Computed values

DFT (PBEsol) gives Al3Pt2W2Ti (P4mm, no. 99) a bulk modulus of 193 GPa. DFT (PBEsol) gives CdCaK2Sb2 (P-4m2, no. 115) a bulk modulus of 23 GPa. r2SCAN meta-GGA gives Ta3AlB8 (P6/mmm) a bulk modulus of 265 GPa. PET-OMAD-S (machine-learned potential) gives Sr3SSe2 (P-3m1, no. 164) a bulk modulus of 48 GPa. EAM (force field) predicts that Ni8Pd3Co (C2/m, no. 12) has a bulk modulus of 156 GPa. SevenNet-l3i5 (machine-learned potential) predicts that Mg6NPAs2 (Fm-3m, no. 225) has a bulk modulus of 57 GPa. DFT (PBEsol) gives Tl3Ag3Te5Se (Cm, no. 8) a bulk modulus of 53 GPa. MACE-MPA-0 (machine-learned potential) predicts that InAuI4 (I-4, no. 82) has a bulk modulus of 3 GPa. DFT-LDA predicts that MgNi2Al (Fm-3m) has a bulk modulus of 146 GPa. DFT (PBEsol) gives Sc6Ni3RhCo2 (Immm, no. 71) a bulk modulus of 129 GPa. DFT (PBEsol) gives NbZrP (I4/mmm, no. 139) a bulk modulus of 179 GPa. PET-OMat-S (machine-learned potential) gives Al2Pt2AgLa (Cccm, no. 66) a bulk modulus of 118 GPa.